DFT results

V3Zn3N(110) surface [Fd-3m, No. 227]; r2SCAN; surface formation energy 2.18 J m⁻²